Crystal & Symmetry & Case & Theory & Remark & Surface energy γ [J/m2] \\
\hline
Pd$_2$Pt$_7$(0001) & P$\bar{3}$1m & film thickness 6.8 Å & LDA & doubtful: it includes the strain energy of another functional's geometry & 2.05 \\
Pt2NiAg & P4/mmm & (110) surface, 3.9 Å film & MACE-MPA-0 (machine-learned potential) & - & 1.62 \\
TcCs$_2$Br$_4$I$_2$(100) & I4/mmm & film thickness 11.7 Å & rev-vdW-DF2 & doubtful: it includes the strain energy of another functional's geometry & 0.21 \\
Pd$_4$HfMg$_3$(110) & P4/mmm & film thickness 4.6 Å & PBEsol & - & 1.31 \\